Calculated properties

With LDA, we obtain for an ultrathin sheet of monoclinic BiSb<sub>3</sub>SeTe<sub>5</sub> in Cm (thickness of 3 layers) (remark: doubtful) an E<sub>vac</sub> − E<sub>CBM</sub> of 4.60 eV.